DFT results

ωB97X-D3(BJ) predicts that the gas-phase oxidative addition NbCp(CO)3 + CH3CH2I → Nb(C2H5)CpI(CO)3 has a Hirshfeld charge of the niobium atom in the product of 0.39 e.